Calculated properties

Q: What does HSE06 hybrid DFT give for VCuTe$_{2}$ (P2$_{1}$/m, #11) (↑↑↓↓ spin order)?
A: The maximum atom-resolved spin moment is 2.116 μ_B.